First-principles data

Crystal	Space group	System	Method	Remark	Result	lab value
Ti2TaZrN4	I4/mmm, No. 139	lattice fixed to that of Ti2TaNbN4	r2SCAN	-	density of electronic states g(E) within roughly 0.2 eV on either side of the Fermi level 0.403 states/eV per atom	-
ordered Ti3RuZn0.5Cd1.5	I4mm, No. 107	-	PBEsol	-	volume per atom 16.2 A^3/atom	-
NaBiHf2O6	Imm2	-	SCAN+rVV10	-	ΔHf -2.95 eV per atom	-
KLiBeTe2	P3m1	-	LAK	-	mh* (harmonic average over directions) 0.528 m0	-
brownmillerite-type Sr2In2O5	-	uniaxial strain ∥ [100]: +1.6%, transverse dimensions constant	PBEsol	doubtful	ε(0) 14.8	-
ordered Sn0.25Ge0.75O	I4mm, No. 107	-	r2SCAN+rVV10	-	calculated electronic band gap 0.81 eV	-
KLuO2	P63/mmc, No. 194	-	r2SCAN	without LO-TO splitting	highest Γ-point phonon frequency 510 cm-1	-
Cs2LiIrCl6	Fm-3m, No. 225	-	PBEsol	-	calculated electronic band gap 1.33 eV	-
SrMg2Sb2O8	R-3, No. 148	-	PBEsol	-	θD from the mean sound velocity 338.5 K	-
La2SbS	C2/m, No. 12	-	PBEsol	-	density of electronic states g(E) within roughly 0.4 eV on either side of the Fermi level 0.455 states/eV per atom; highest zone-center phonon frequency of the computed cell 195.2 cm-1	-
chalcopyrite ZnSiAs2	-	-	PBEsol	-	calculated electronic band gap 1.03 eV	band gap = 1.7 eV (chalcopyrite, 298 K)
SrCaCdAsP	Cmc21	-	WC	doubtful: it includes the strain energy of another functional's geometry	ΔHf -0.98 eV per atom	-